Computed values

With LDA, we obtain for Sb(Se) (site 2 of 3) in ordered In₀.₂₅Ga₀.₇₅Te₀.₂₅Se₀.₇₅ in P3m1 (1 out of 12) (remark: doubtful: the moment doesn't fit the electron count, so bands are partly filled on this k-mesh) a calculated gap between the highest occupied and lowest unoccupied levels of 0.000 eV.
With evGW0@r²SCAN, we obtain for neutral V(O) (site 6 of 8) in Mg₃Al₂GeO₈ in Cm (calculated in a cell of 28 atoms) a calculated gap between the highest occupied and lowest unoccupied levels of 2.887 eV.
Calculations on P substituting for Se (3-fold site) in GeSb2SeTe3 in Pm (1 in 4) with r2SCAN yield a calculated gap between the highest occupied and lowest unoccupied levels of 0.000 eV.
Calculations on P(O) (site 2 of 4) in MgZrTa₂O₈ in P2 (1 out of 16) with r2SCAN yield a calculated gap between the highest occupied and lowest unoccupied levels of 0.735 eV.